First-principles data

crystal  space group  case  method  remark  result
Mn2YGe2  I4/mmm, #139  (100)-oriented surface, 3.9 Å thick film  r2SCAN  -  density of states N(E) averaged over approximately E_F ± 0.2 eV 0.418 states/eV per atom; spin polarization near the Fermi level 9.19 %; largest local magnetic moment (spin contribution) 4.042 Bohr magnetons
Ga2AgPt2  P4/mbm, #127  (100)-oriented surface, 7.4 Å thick film  HSE06  -  density of states N(E) averaged over approximately E_F ± 0.2 eV 0.280 states/eV per atom
Y2La2Ge2O  I4/mmm, #139  -  PBEsol  -  density of states N(E) averaged over approximately E_F ± 0.2 eV 0.983 states/eV per atom; Hill-averaged shear modulus G_H 41.82 GPa; Young's modulus (Voigt–Reuss–Hill average) 107.0 GPa; elastic constant C11 162.8 GPa; elastic constant C12 53.11 GPa; elastic constant C13 40.07 GPa
IrTi  -  (010) surface slab, approximately 8 Å in thickness, {110}-oriented in the parent tetragonal frame, platinum in place of the outermost iridium  HSE06  -  density of states N(E) averaged over approximately E_F ± 0.2 eV 0.832 states/eV per atom
MoZr5  P4/mmm, #123  (101)-oriented surface, 9.5 Å thick film  PBEsol  -  density of states N(E) averaged over approximately E_F ± 0.2 eV 1.480 states/eV per atom
ZnAgHf  -  (11-20) surface slab, ~9 Å thick  PBEsol  -  density of states N(E) averaged over approximately E_F ± 0.2 eV 0.992 states/eV per atom
CaRhBi2  P4/nmm  (100) surface, 9.0 Å film  HSE06  -  density of states N(E) averaged over approximately E_F ± 0.2 eV 0.219 states/eV per atom
PdV2  P4/nmm, #129  (100)-oriented surface, 4.4 Å thick film  HSE06  -  density of states N(E) averaged over approximately E_F ± 0.2 eV 0.455 states/eV per atom
La5Mg6Sr  -  (001) surface slab, roughly 8 Å in thickness, a {110} face of the cubic parent, outermost lanthanum substituted with neodymium  PBEsol  doubtful  density of states N(E) averaged over approximately E_F ± 0.2 eV 2.899 states/eV per atom
Pt4RuW5  P4/mmm, #123  (101)-oriented surface, 10.8 Å thick film  r2SCAN+SOC  -  density of states N(E) averaged over approximately E_F ± 0.2 eV 0.853 states/eV per atom
Pd4PtTa2  C2/m, #12  (100)-oriented surface, 4.4 Å thick film  r2SCAN+rVV10+SOC  doubtful  density of states N(E) averaged over approximately E_F ± 0.2 eV 0.583 states/eV per atom
Ru3V2Ge2  R3m, #160  -  PBEsol  -  density of states N(E) averaged over approximately E_F ± 0.2 eV 0.186 states/eV per atom; Hill-averaged shear modulus G_H 85.30 GPa; Young's modulus (Voigt–Reuss–Hill average) 227.9 GPa; elastic constant C11 362.7 GPa; elastic constant C12 178.1 GPa; elastic constant C13 162.5 GPa
VTi2C3  I4/mmm, #139  (100)-oriented surface, 9.0 Å thick film  MGGAC  -  density of states N(E) averaged over approximately E_F ± 0.2 eV 0.406 states/eV per atom
Rh2LaSi2  I4/mmm, #139  -  WC  -  density of states N(E) averaged over approximately E_F ± 0.2 eV 0.521 states/eV per atom
Au3Ag2Sn2  C2/m  (100) surface, 9.9 Å film  r2SCAN  doubtful  density of states N(E) averaged over approximately E_F ± 0.2 eV 0.340 states/eV per atom
VTiAs  P4/nmm, #129  (100)-oriented surface, 8.9 Å thick film  PBEsol  -  density of states N(E) averaged over approximately E_F ± 0.2 eV 0.878 states/eV per atom